Computed values

According to DFT-r2SCAN, TaSiAs (P4/nmm) has a plasma frequency along the a axis of 2.6 eV and a plasma energy along the c axis of 3.1 eV.
At the DFT-r2SCAN level, ZrCuGeAs (P4/nmm) shows a plasma frequency along the a axis of 3.6 eV and a plasma energy along the c axis of 1.8 eV.
According to DFT-r2SCAN, Pd2YGe2 (I4/mmm) has an ω_p of 5.5 eV, a Fermi velocity v_F (rms) of 0.68 ×10⁶ m/s, a logarithmic moment ω_ln of the Eliashberg function of 11 meV, a coupling-weighted RMS phonon energy of 15 meV, a λ⟨(ħω)²⟩ of 110 meV² and an energy below which phonons contribute 50% of the EPC constant λ of 11 meV.
At the DFT-r2SCAN level, LaOsSi3 (I4mm) shows an ω_p of 4.1 eV, a Fermi velocity v_F (rms) of 0.54 ×10⁶ m/s, a density of states at the Fermi level for both spins of 0.41 per eV per atom, a λ_ep of 0.53, a transport electron-phonon coupling constant of 0.54 and a median phonon energy weighted by α_tr²F(ω)/ω of 19 meV.
At the DFT-PBEsol level, Cu2MnAl Heusler alloy (Fm-3m) shows a majority-spin plasma energy of 5.9 eV, a majority-spin DOS at E_F of 0.17 per eV per atom, a λ_ep for majority-spin carriers of 0.23, a λ_tr (majority spin) of 0.25, a ħω_p (minority spin) of 3.0 eV and a density of states at the Fermi energy in the minority spin channel of 0.16 per eV per atom.
According to PBEsol with spin–orbit coupling, Sn4AuNi2 (R-3m) has an ω_p of 5.7 eV, a Fermi velocity v_F (rms) of 0.78 ×10⁶ m/s, a logarithmic moment ω_ln of the Eliashberg function of 12 meV, a coupling-weighted RMS phonon energy of 15 meV, a λ⟨(ħω)²⟩ of 68 meV² and an energy below which phonons contribute 50% of the EPC constant λ of 13 meV.
According to DFT-r2SCAN, SnCu3 (P63/mmc) has an ω_p of 7.4 eV, a Fermi velocity v_F (rms) of 1.08 ×10⁶ m/s, a density of states at the Fermi level for both spins of 0.25 per eV per atom, a λ_ep of 0.31, a transport electron-phonon coupling constant of 0.33 and a median phonon energy weighted by α_tr²F(ω)/ω of 12 meV.
According to PBEsol with spin–orbit coupling, Hf2GaC (P63/mmc) has a plasma frequency along the a axis of 4.8 eV and a plasma energy along the c axis of 1.9 eV.
According to DFT-r2SCAN, AgPtPd2 (Cmmm) has a plasma frequency along the a axis of 5.8 eV, a plasma frequency along the b axis of 5.9 eV and a plasma energy along the c axis of 7.4 eV.
According to DFT-r2SCAN, In4Sb3Se (I-42m) has a plasma frequency along the a axis of 3.1 eV and a plasma energy along the c axis of 2.4 eV.
According to DFT-r2SCAN, CsCl-type AlSc has an ω_p of 3.7 eV, a Fermi velocity v_F (rms) of 0.52 ×10⁶ m/s, a logarithmic moment ω_ln of the Eliashberg function of 19 meV, a coupling-weighted RMS phonon energy of 24 meV, a λ⟨(ħω)²⟩ of 97 meV² and an energy below which phonons contribute 50% of the EPC constant λ of 20 meV.
According to PBEsol with spin–orbit coupling, ZnPtRuHf (F-43m) has an ω_p of 2.4 eV, a Fermi velocity v_F (rms) of 0.62 ×10⁶ m/s, a density of states at the Fermi level for both spins of 0.09 per eV per atom, a λ_ep of 0.06, a transport electron-phonon coupling constant of 0.06 and a median phonon energy weighted by α_tr²F(ω)/ω of 14 meV.
According to DFT-r2SCAN, Ir4Si5 (P21/m) has an ω_p of 3.5 eV, a Fermi velocity v_F (rms) of 0.71 ×10⁶ m/s, a density of states at the Fermi level for both spins of 0.14 per eV per atom, a λ_ep of 0.31, a transport electron-phonon coupling constant of 0.36 and a median phonon energy weighted by α_tr²F(ω)/ω of 11 meV.
According to DFT-r2SCAN, GaLa2P (Cmcm) has an ω_p of 2.3 eV, a Fermi velocity v_F (rms) of 0.34 ×10⁶ m/s, a density of states at the Fermi level for both spins of 0.47 per eV per atom, a λ_ep of 0.34, a transport electron-phonon coupling constant of 0.40 and a median phonon energy weighted by α_tr²F(ω)/ω of 12 meV.
According to DFT-r2SCAN, L12 Ir3Ti (Pm-3m) has an ω_p of 6.0 eV, a Fermi velocity v_F (rms) of 0.52 ×10⁶ m/s, a density of states at the Fermi level for both spins of 0.74 per eV per atom, a λ_ep of 0.43, a transport electron-phonon coupling constant of 0.47 and a median phonon energy weighted by α_tr²F(ω)/ω of 18 meV.
At the DFT-PBEsol level, Pd5Cr (P-62m) shows a plasma energy of the carriers of each spin of 2.3 eV, a N(E_F) per spin of 0.91 per eV per atom, a λ_ep in each spin channel of 0.52 and a transport e-ph coupling strength for each spin direction of 0.54.